Compound	Symmetry	System	Theory	Remark	Result
Si₃₂C₁₆O₄₈H₃₂ model of organosilicate glass (SiCOH) in which one bridge in four is CH₂	-	one triplet O2 molecule, at the bottleneck of one cell, ring of 8 Si, 2 C and 6 O atoms, centered 2.11 Å from the nearest atom of the unperturbed glass, shortest contact O–H 2.23 Å	r²SCAN on r²SCAN+rVV10 geometries	not checked against measurements; the glass is a bond-switching model; the search can miss sites where the gas takes an electron or reacts	barrier to permeation (highest point of the easiest path through the glass, relative to the free gas) 0.79 eV; barrier to diffusion (highest point of the easiest path through the glass, relative to the lowest site) 0.89 eV
amorphous phase of In-Ga-Zn-O with 3:1:2 cation stoichiometry	-	O atom (bonded to 1 In and 3 Zn; 3.30 Å from the defect) at an O vacancy holding one H (charge -1; as H on metal; the missing O was bonded to 3 In; nearest metals In at 1.5 Å, In at 2.2 Å, Ga at 2.5 Å, In at 2.7 Å and In at 3.5 Å)	r²SCAN	such values missed their lab check; a learned potential made the glass; it may ionize in a larger cell; metals trap two of the electrons, and in HSE06 such forms are almost never as stable as charge +1; includes a lasting rearrangement of the glass	quadrupole coupling C_Q of ¹⁷O 2.15 MHz; field-gradient asymmetry η 0.36
amorphous InGaZnO₄ (quenching rate = 3 K/ps) with one O atom replaced by N	-	charge state -1, nitride ion, bond lengths N–Zn 1.94 Å and N–In 2.09, 2.18 and 2.23 Å	r²SCAN	a learned potential made the glass	highest harmonic wavenumber of the defect's atoms, with the host held 640 cm-1; Bader charge of that N -1.52 e
subsurface F interstitial at the Si-terminated NiSi₂(111) surface	-	energetically most favourable site 2.58–5.16 Å into the slab, at 2.0 F atoms per square nanometre	rev-vdW-DF2	-	largest displacement of a host atom 0.09 Å; strain energy of the host lattice 0.13 eV
amorphous In-Ga-Zn oxide (In:Ga:Zn = 1:3:6)	-	O atom (bonded to 2 Ga and 2 Zn at 1.85 to 2.16 Å), defect-free, quenched sample 3	r²SCAN	such values missed their lab check; a learned potential made the glass	quadrupole coupling C_Q of ¹⁷O 3.79 MHz; field-gradient asymmetry η 0.29
isolated slab with 8 metal-atom layers built from bulk P21/c ZrO₂ in the (110) orientation	-	both surfaces substituted, each with 1 × (3 O → 2 N) per 39 Å²	r²SCAN+rVV10	the same calculation in HSE06 missed its lab check; the k-mesh can miss a band edge	ionisation energy (from the bulk band edge, mean of both faces) 5.88 eV
reaction Ru(EtCp)(dmpd)* + O* → Ru(cyclo[C(CHCH3)CHCHCHCH])(dmpd)* + OH* on Ru(10-11)	-	dmpd: 2,4-dimethylpentadienyl	r²SCAN+rVV10//rev-vdW-DF2	this method puts whole depositions too far uphill; close to its periodic image, so may depend on the cell's size	reaction energy (each species adsorbed separately) -2.72 eV
pristine p(2×2)-reconstructed Si(100) with buckled dimers	-	S atom (bonded to H and C, and to Si of the surface) of intact adsorbed EtSH, 0.85 nm⁻² coverage	PBEsol ΔSCF on r²SCAN+rVV10 geometries	its lab check passed, but had no case like this; at best metastable, as a reacted form is lower	core-level S 2p3/2 binding energy (from the vacuum level of the adsorbate-free surface, calibrated to one measured line) 169.12 eV
baddeleyite-type HfO₂	-	Ba–N complex (Ba_Hf–N_O), charge +3, at a 3-fold site of O, C1 symmetry, local vibrational mode: the 2nd highest of 2, mainly a stretch of O-N	HSE06 at r²SCAN's lattice	its lab check passed, but had no case like this	harmonic wavenumber 1336 cm-1
Ca₂Ag₇	Cmcm, No. 63	DFT-r2SCAN optimised structure, b0 < a0 < c0	HSE	-	ballistic conductance per area (across the (001) plane) 0.487 ×10¹⁵ S/m²; ballistic conductance per area (across the (100) plane) 0.451 ×10¹⁵ S/m²; ballistic conductance per area (across the (010) plane) 0.438 ×10¹⁵ S/m²; ballistic conductance per area (across the (110) plane) 0.442 ×10¹⁵ S/m²; ballistic conductance per area (across the (101) plane) 0.469 ×10¹⁵ S/m²; ballistic conductance per area (across the (011) plane) 0.451 ×10¹⁵ S/m²
acetone adsorbed on bare RuO2(110)	-	coverage 0.85 per nm², intact	r²SCAN+rVV10	the slab's magnetism is unchecked; the slab's magnetism is probably much exaggerated	deformation energy of the surface 0.09 eV; deformation energy of the adsorbate 0.10 eV; interaction energy of the deformed adsorbate and surface -1.86 eV; nonlocal dispersion term of the adsorption energy -0.37 eV
amorphous phase of In-Ga-Zn-O with 2:2:1 cation stoichiometry	-	In atom (bonded to 5 O; 3.78 Å from the defect) at interstitial H (charge -1; as a hydroxyl; nearest metals In at 2.6 Å, In at 2.8 Å, In at 2.9 Å, Ga at 3.0 Å and In at 3.1 Å)	r²SCAN	such values missed their lab check, which had only other elements; a learned potential made the glass; the structure isn't a minimum in HSE06; metals trap two of the electrons, and in HSE06 such forms are almost never as stable as charge +1; includes a lasting rearrangement of the glass	quadrupole coupling C_Q of ¹¹⁵In 151 MHz; field-gradient asymmetry η 0.64